Calculated properties

At the HSE06 hybrid DFT level, the F_O defect in amorphous InGaZnO₄ with a low mass density of 4.75 g cm⁻³ (at an O site originally bonded to Ga at 1.82 Å, In at 2.06 Å, In at 2.11 Å) (remark: a learned potential made the glass; not checked against measurements; one site in one model) shows a Fermi level, counted upwards from the conduction band minimum, at which the ion takes two electrons and parts into a neutral O vacancy and a distant ion (charge +1) of 0.22 eV.